DFT results

compound	symmetry	method	lowest optical phonon at the zone centre (negative if imaginary) [cm⁻¹]
Sr-Y-Al compound SrYAl4	#216	HSE12s+SOC	144.3
Ti4GeSiC2	#187	PET-OMat-S (machine-learned potential)	111.1